Calculated properties

H-covered 4H-SiC(000-1), neutral As atom on Si's site, 0.98 nm² cell
functional: r²SCAN+rVV10
remark: a state is metallic, and so sensitive to the k-mesh
mean length of the As atom's bonds to the host (in the fourth atomic layer): 1.93 Å
mean length of the As atom's bonds to the host (in the sixth atomic layer): 1.93 Å

clean Si(001)-(2×1) under +3.0% biaxial strain, reaction As (adatom) + Si (top layer) → As (top layer) + Si (adatom) (incorporation of an adatom), 2.51 nm² cell
functional: r²SCAN+rVV10
remark: a bare dimer is flat rather than buckled in some state; on this stretched face a flat dimer may be lower
mean length of the As atom's bonds to the host (as an adatom): 2.40 Å
mean length of the As atom's bonds to the host (in the top layer): 2.43 Å